First-principles data

Task: estimate the DFT-PBEsol result for the (0001) hcp nickel surface (thickness t = 14.1 Å).
Answer: DOS near EF (about ±0.2 eV) 1.995 states/eV per atom, spin polarization near EF -82.90 % and largest on-site spin moment 0.663 μB

Task: estimate the PET-OMat-S+D3(BJ) (machine-learned potential) result for a two-dimensional crystal of rhombohedral Bi2Te2S in No. 166 (2-layer).
Answer: cleaving energy 0.37 J/m^2

Q: What does Stillinger-Weber (force field) give for Cd2SSe in P-4m2?
A: The average volume per atom is 26.2 Å^3/atom.

Q: What does DFT (LDA) give for the (10-10) rhombohedral Ti2CN surface in No. 166 (thickness t = 5.2 Å) (remark: doubtful: it includes the strain energy of another functional's geometry)?
A: The surface energy per unit area is 4.15 J/m^2.

Q: What does SevenNet-l3i5 (machine-learned potential) give for the (11-20) wurtzite indium arsenide surface (thickness t = 8.7 Å)?
A: The surface energy per unit area is 0.41 J/m^2.
As measured, InAs (F-43m) has a surface energy of 0.43 J/m² (single crystal, (110) face, indentation).

Task: estimate the DFT (LDA) result for the (0001) surface of geikielite (MgTiO3) in R-3 (9.2 Å film).
Answer: electron affinity χ 2.46 eV

Task: estimate the DFT-PBEsol result for cubic Co3Au in No. 221.
Answer: average volume per atom 12.1 Å^3/atom

Task: estimate the DFT-PBE result for rhombohedral AgAl in No. 166.
Answer: average volume per atom 17.0 Å^3/atom